Zr3CoNi2Al3 in P-62m by DFT-PBEsol -> E_form -0.63 eV per atom
lead cadmium selenide (PbCd5Se6) in R3, neutral Se vacancy defect (VSe) (site 3 of 4), 24-atom cell, from the pure elements by DFT (LDA) (remark: doubtful: it includes the strain energy of another functional's geometry) -> ΔEf 2.57 eV
Pt3Ag in R-3m by r2SCAN+SOC (remark: doubtful: it includes the strain energy of another functional's geometry) -> E_form -0.01 eV per atom
Ge2Bi2S5 in P-3m1, 2D slab, 2 layers by r2SCAN+rVV10 -> calculated band gap 0.80 eV
BaPd5 in P6/mmm, Au substituting for Pd (8-fold site), 1 in 30 by DFT (r2SCAN) -> density of states N(E) averaged over approximately EF ± 0.4 eV 0.809 states/eV per atom
ordered In0.2Al0.8P0.4As0.6 in Imm2, Cd substituting for Al (CdAl) (site 1 of 4), 1 in 12 by DFT (r2SCAN) -> a 4.002 Å, b-axis length 4.033 Å, lattice parameter c 28.76 Å, mean dopant–neighbour distance over the 4 closest atoms 2.581 Å, relative change in volume per atom 1.337 %
Hf-Au-Al compound Hf3Au2Al in Fd-3m, Ag substituting for Au (AgAu), 1 in 8 by DFT-PBEsol -> substitution energy E_sub 0.95 eV
ordered PbSn2Se2.5Te0.5 in P3m1, Au substituting for Sn (AuSn) (site 2 of 4), 1 in 12 by PET-OMat-S (machine-learned potential) -> substitution energy E_sub 1.18 eV
beta-ZnP2 in P21/c, Pb substituting for P (PbP) (site 3 of 4), 1 in 16 by DFT (r2SCAN) -> a 8.969 Å, b-axis length 7.332 Å, lattice parameter c 7.563 Å, mean dopant–neighbour distance over the 4 closest atoms 2.659 Å, relative change in volume per atom 3.080 %
Sc-Co-Zn compound ScCo4Zn in F-43m by hybrid DFT (HSE06) -> density of states N(E) averaged over approximately EF ± 0.4 eV 0.376 states/eV per atom, spin polarization near the Fermi level 2.94 %, largest local spin magnetic moment μ_spin 1.935 μB
silver zinc fluoride (Ag3Zn2F8) in C2/m, (110) surface, 11.1 Å film by DFT-PBEsol -> IP 7.01 eV
ordered In1.5Ga0.5Al2N3P in Cm by PET-OMAD-S (machine-learned potential) -> E_form -0.50 eV per atom
CaAuInGa in C2/m, (100) surface, 15.6 Å film by PET-OMat-S (machine-learned potential) -> E_surf 0.60 J m-2
Pd4Cu5 in Immm, (010) surface, 8.0 Å film by TASK -> density of states N(E) averaged over approximately EF ± 0.2 eV 0.522 states/eV per atom
Ta-W-Mo compound Ta2W4Mo in Cm, (010) surface, 4.5 Å film by vdW-DF-C09 -> workfunction 4.41 eV
Ca-Mg-Cu compound CaMgCu in P31m, Au substituting for Cu (AuCu) (next to 3 Ca and 6 Mg), 1 in 18 by hybrid DFT (HSE06) -> substitution energy E_sub -1.46 eV